DFT (PBEsol) gives tetragonal Tc₂KRbO₈ (I4̄, No. 82) a calculated band gap Eg of 3.50 eV.

DFT (PBEsol) predicts that a neutral V_Nb center in hexagonal NbTaCN (P6₃mc, No. 186) (32-atom supercell at -0.8% (0001) epitaxial strain) (remark: doubtful: the average over energy may be far from the value at the Fermi level itself, and can even change the other way) has a density of states within about 0.4 eV of the Fermi energy of 0.271 states/eV per atom.

DFT (PBEsol) predicts that a neutral V_Sn center (4-fold site) in monoclinic Sn₂Ge₃SiN₈ (Cm, No. 8) (28 atoms/cell) has a net spin magnetic moment per cell of 3.986 Bohr magnetons and a highest spin magnetic moment among all atomic sites of 0.589 Bohr magnetons.

DFT (PBE) predicts that a (001)-oriented slab of GeO₂ (with a thickness of about 11 Å) has a conduction band minimum below the vacuum level of 6.06 eV.

DFT (PBEsol) gives a Sc_Ta center (site 1 of 4) in trigonal TaSiC₂ (P3m1, No. 156) (on 1 of 12 sublattice sites) a substitutional energy of -0.68 eV.

PET-MAD-S 1.6 (machine-learned potential) predicts that a neutral Si-on-Ti antisite in HfTiSi4 (Amm2) (30-atom cell, from the pure elements) has an E_form of 4.55 eV.

PET-OMAD-S (machine-learned potential) gives FeSi-type CoGe(001) (t_film = 7.0 Å) a surface formation energy of 1.51 J/m².

DFT-LDA gives a Bi_Ta center in trigonal SnTaSe₄ (P3̄m1, No. 164) (on 1 of 4 sublattice sites) a density of states within about 0.4 eV of the Fermi energy of 0.225 states/eV per atom.

PBE+D3(BJ) gives monoclinic VAlSe₄ (P2/m, No. 10) a mean interlayer spacing ⟨d⟩ of 5.765 Å.

DFT (PBEsol) gives trigonal NbSi₂ (P3₂12, No. 153) (remark: doubtful: the average over energy may be far from the value at the Fermi level itself, and can even change the other way) a density of states within about 0.4 eV of the Fermi energy of 0.328 states/eV per atom.

SevenNet-0 (machine-learned potential) gives rhombohedral Mg₈As₄BrCl₃ (R3̄m, No. 166) (remark: doubtful: the cell and its end members may not have kept one structure) a ΔE_mix vs. R3̄m Mg₂AsBr and R3̄m Mg₂AsCl of 1.031 meV per atom.

HSE06@PBE gives In2AlGaS6 (R3) a calculated band gap Eg of 1.57 eV.

DFT (PBE) predicts that tetragonal AlGaCo₂(110) (P4/mmm, No. 123) (t_film = 10.1 Å) has a surface formation energy of 1.75 J/m².

PW91 predicts that cubic Co(001) (Fm3̄m, No. 225) (t_film = 5.2 Å) (remark: doubtful: it includes the strain energy of another functional's geometry) has a surface formation energy of 2.88 J/m². In the lab, Co (Fm-3m) shows a mean surface energy of 1.95 J/m² (solid at melting point).

DFT (PBE) predicts that a neutral V_Y center in monoclinic TaYO₄ (P2₁, No. 4) (24-atom simulation cell, with respect to the elemental phases) has an E_form of 12.11 eV.

DFT (PBE) predicts that a neutral N vacancy in Ta2NbN3 (P-6) (36-atom cell, from the pure elements) (remark: doubtful: it includes the strain energy of another functional's geometry) has an E_form of 2.94 eV.

DFT-LDA predicts that a neutral Si_Zr center in reidite (ZrSiO₄) (24-atom simulation cell, with respect to the elemental phases) (remark: doubtful: it includes the strain energy of another functional's geometry) has an E_form of 6.55 eV.

DFT (PBEsol) predicts that cubic MnS₂(001) (Pa3̄, No. 205) (t_film = 10.9 Å) has a surface formation energy of 1.21 J/m².

rev-vdW-DF2 gives cubic PdZnMg₂(110) (Fm3̄m, No. 225) (t_film = 6.9 Å) (remark: doubtful: it includes the strain energy of another functional's geometry) a surface formation energy of 1.01 J/m².

r2SCAN+rVV10 predicts that cubic SnAuLu (F4̄3m, No. 216) has a maximum phonon frequency at Γ (simulation cell) of 162.8 cm^-1.

DFT (PBEsol) predicts that cubic IrO₂(110) (Pa3̄, No. 205) (t_film = 6.9 Å) has a work function of 5.29 eV.

HSE06 hybrid DFT gives trigonal ZnCdMg₂O₄ (P3m1, No. 156) a calculated largest eigenvalue gap in the neighborhood of the Fermi level of 2.455 eV and a calculated gap between the highest occupied and lowest unoccupied levels of 2.455 eV.

r2SCAN meta-GGA gives tetragonal MoWGe₂Si₂(110) (P4mm, No. 99) (t_film = 7.0 Å) a density of states within about 0.2 eV of the Fermi energy of 0.689 states/eV per atom.

DFT (PBEsol) predicts that a neutral Mg_Y center (next to 6 Mg and 6 Y) in rhombohedral Y₂Mg (R32, No. 155) (Y-rich limit, 24-atom supercell) has an E_form of 0.11 eV.